Simulation summary

Q: What does HSE06 give for Al2NP (P3m1, #156)?
A: The theoretical E_gap is 0.18 eV.

Q: What does LDA+U give for a sheet of CdH2O2?
A: The electron affinity χ is 2.43 eV.

Task: estimate the revTPSS result for SnZnSeTe (Pm, #6) ((001) biaxial strain, ε = -1%).
Answer: theoretical E_gap 0.00 eV

Task: estimate the PET-OMAD-S (machine-learned potential) result for MgZr2N3I (P4/mmm, #123) (remark: without LO-TO splitting).
Answer: ω_max(Γ) 646 cm^-1

Q: What does rVV10 give for Sc2Ge2S5 (P-3m1, #164) (remark: without LO-TO splitting)?
A: The ω_max(Γ) is 337 cm^-1.

Q: What does PET-OMAD-S (machine-learned potential) give for Ba2ScVN4 (P4mm) (-2.4% biaxial strain in the (100) plane)?
A: The volume per atom is 15.5 Å³/atom.

Q: What does PBEsol give for Fe3CoPd2 (P3m1, #156) (remark: doubtful: the run may have ended in a false, metastable or unconverged electronic or spin state)?
A: The ρ is 9.974 g cm⁻³, the mean nearest-neighbour (NN) spacing is 2.488 Å, the cell length a is 2.600 Å, the c is 12.49 Å and the mean distance between the palladium site and the 12 closest atoms is 2.664 Å.

Q: What does PBE+D3(BJ) give for ordered W0.5Mo0.5S0.25Se1.75 (P3m1, #156) ((0001) biaxial strain, ε = -0.5%)?
A: The out-of-plane strain ε_⊥ for the (0001) orientation is 0.196 %.

Q: What does PBEsol give for InGaO3 (R-3) (+1.6% uniaxial strain along [0001])?
A: The mean transverse normal strain is -0.383 %.

Task: estimate the r2SCAN result for ZrTi2VSi4 (Pmm2, #25) (under 16 GPa).
Answer: volume per atom 13.5 Å³/atom

Q: What does PBE+SOC give for ordered Rb0.5K0.5Cl (P4/mmm, #123)?
A: The volume per atom is 29.8 Å³/atom.

Q: What does PBE give for YSi2TaO8 (I-4m2, #119)?
A: The hole conductivity effective mass (directional harmonic mean) is 2.442 m0.

Task: estimate the HSE06@PBE result for zinc-blende CdS (F-43m, #216) ((111) biaxial strain, ε = -1.5%).
Answer: theoretical E_gap 1.89 eV
When unstrained CdS (sphalerite, F-43m) is measured, the band gap is 2.42 eV (298 K).

Q: What does r2SCAN give for ordered Ga0.5Al0.5Sb0.5As0.5 (R3m, #160)?
A: The volume per atom is 25.9 Å³/atom.

Q: What does PBE give for TaSi2 (I4/mmm, #139) (in the ZrSi2 lattice)?
A: The lowest zone-centre optic mode frequency (negative when imaginary) is 153.0 cm^-1.

Q: What does PBE+D3(BJ) give for Al2SeS (P-6m2) (on the lattice of Ga2SeS)?
A: The theoretical E_gap is 1.09 eV.